The reaction [C4H12NSi]* + Mo(CO)6 → [C4H12NSi]Mo(CO)5* + CO at a full inhibitor layer of bis(dimethylamino)dimethylsilane (bound by SiMe2(NMe2)2 + H* → SiC4H12N* + C2H7N; 2.1 per nm²) on OH-terminated amorphous SiO₂ (4.1 OH nm⁻²) (1.45 nm² periodic slab, gas held at 10 Pa) was studied in transition-state theory on r2SCAN+rVV10 (remark: not checked against measurements; one patch of a glass that a learned potential made; the slab has a lower form; with estimated vibrations), where its log10 of the net rate per site in s⁻¹, ignoring competing reactions (150 °C) equals -13.4, its log10 of the net rate per site in s⁻¹, ignoring competing reactions (250 °C) equals -10.8 and its log10 of the net rate per site in s⁻¹, ignoring competing reactions (350 °C) equals -9.1. Within transition-state theory on ωB97M-V//r2SCAN+rVV10, the reaction N-H* + Ti(NMe2)4 → N-Ti(NMe2)3* + HNMe2 (Ti(NMe2)4 = tetrakis(dimethylamido)titanium) at a full inhibitor layer of acetylacetone (enol) (bound by Hacac + NH2* → C5H7O2* + NH3; 3.4 per nm²), less one molecule per cell, on amorphous Si₃N₄ surface with 4.3 NH₂ nm⁻² and 4.3 NH nm⁻² (1.16 nm² periodic slab, gas held at 10 Pa) (remark: not checked against measurements; a higher saddle may lie on the way; from a constrained structure, not a true saddle; its edge-sharing tetrahedra may be unusually reactive; one patch of a glass that a learned potential made; the slab has a lower form; with estimated vibrations) is found to have a log10 of the net rate per site in s⁻¹, ignoring competing reactions (150 °C) of -26.1, a log10 of the net rate per site in s⁻¹, ignoring competing reactions (250 °C) of -21.9 and a log10 of the net rate per site in s⁻¹, ignoring competing reactions (350 °C) of -19.0.